DFT results

At the r²SCAN level, BaIr2Si2 (I4/mmm, tetragonal) shows a PDOS(EF) of barium 5d orbitals per eV per atom of Ba of 0.18, a PDOS(EF) of iridium 5d orbitals per eV per atom of Ir of 0.16 and a PDOS(EF) of silicon 3p orbitals per eV per atom of Si of 0.17.